Rb$_3$PO$_2$S$_2$ (Pnma) was studied in r2SCAN+rVV10, where its atomic volume equals 24.7 Å³ per atom.
KMoO2(AsO4) (Fddd) was studied in HSE, where its calculated minimum direct band gap equals 4.18 eV.